{"formula": "Ga2Si2O7", "sg": "C2/m, no. 12", "case": "(110) surface, 14.5 Å film", "xc": "HSE06", "mean distance to the nearest neighbour [Å]": 1.676, "distance between the film's outermost nuclei [Å]": 13.84, "shortest distance between two atoms [Å]": 1.583}